When LaY₃N₄ (Pm3̄m, #221) is calculated with r²SCAN, the mixing enthalpy with respect to Fm3̄m LaN and Fm3̄m YN is 78.69 meV per atom.

When La₃YN₄ (Pm3̄m, #221) is calculated with rSCAN (remark: doubtful: it includes the strain energy of another functional's geometry), the mixing enthalpy with respect to Fm3̄m LaN and Fm3̄m YN is 67.76 meV per atom.